Computed values

PbSe (P63/mmc), (10-10) facet, 3.6 Å film; r²SCAN+rVV10; surface energy 0.6 J m⁻²
Zr5TaSb2 (C2/c), V_Ta×, 32-atom cell, from the pure elements; r²SCAN+SOC (remark: doubtful: it includes the strain energy of another functional's geometry); energy of formation 2.7 eV
TiNbWAl (F-43m), (110) facet, 9.0 Å film; r2SCAN; calculated electronic band gap 0.0 eV
SrY2Ni4Ga2 (C2/m), V_Ni× (8-fold site), 27-atom cell; r²SCAN+rVV10; electronic density of states near the Fermi level (within about 0.4 eV) 0.652 states/eV per atom
Rh2ZnSn4 (R-3m), (10-11) surface, 7.4 Å film; r²SCAN+D3(BJ)-ATM; electronic density of states near the Fermi level (within about 0.2 eV) 0.484 states/eV per atom
KB2SbO6 (R-3), Mo substituting for Sb, 1 in 4; r²SCAN+D3(BJ)-ATM; total spin magnetic moment of the cell 1 μ_B; largest local magnetic moment (spin contribution) 0.630 μ_B
TaRh2Al (P4/mmm); r²SCAN+SOC; calculated electronic band gap 0.0 eV
Mg5In (R32), (10-10) surface, 7.9 Å film; r2SCAN; electronic density of states near the Fermi level (within about 0.2 eV) 0.421 states/eV per atom
HfTa5C6 (P4/mmm); r²SCAN+SOC; electronic density of states near the Fermi level (within about 0.4 eV) 0.282 states/eV per atom
Y5RuAg4 (P4/mmm), (101) facet, 10.3 Å film; HSE12s; workfunction 3.4 eV
NaGaO2 (I-42d), (110) facet, 7.3 Å film; HSE06; calculated electronic band gap 4.0 eV
CaPtCuGa2 (P4/nmm), (100) facet, 8.5 Å film; r2SCAN; workfunction 4.0 eV
Ta2Nb (I4/mmm), (100) surface, 8.2 Å film; vdW-DF-cx; workfunction 3.2 eV
TiSn3S6Se2 (P-3m1), V_S× (site 3 of 3), 36-atom cell, from the pure elements; rVV10; energy of formation 1.4 eV
Cs2TiF6 (Fm-3m), vanadium-on-titanium substitution, 1 in 4; r2SCAN; a-axis lattice constant 9.022 Å; avg. dopant–NN distance (6 neighbors) 1.848 Å; relative change in volume per atom -0.386 %
TaSi3C4 (P3m1), B_Si (site 2 of 3), 1 in 12; MACE-MPA-0 (machine-learned potential); substitution energy 1.7 eV
Mo3VTe2Se6 (Pm); rev-vdW-DF2; mean atomic volume 21 Å^3/atom
Mn3SiGe (R-3m); PBEsol; net magnetic moment μ 0.6 μB/atom
Ga2AlB2As5 (R3m), V_Ga× (site 1 of 2), 30-atom cell, from the pure elements; r2SCAN; energy of formation 2.4 eV
Zr8C4O3 (C2/m), V_O× (site 1 of 2), 30-atom cell, from the pure elements; GAM (remark: doubtful: it includes the strain energy of another functional's geometry); energy of formation 3.7 eV
TiMo7 (P4/mmm), Nb_Mo (site 2 of 4), 1 in 28; r2SCAN; substitution energy -0.1 eV
Mo2Se3Te (Pm), neutral Se vacancy (site 1 of 3), 24-atom cell; rVV10; electronic density of states near the Fermi level (within about 0.4 eV) 0.432 states/eV per atom
MgSi2O5 (Cmcm); PBEsol; heat of formation -2.7 eV per atom
MgHgZn2Se2S2 (Cm); HSE06; bulk modulus K 59 GPa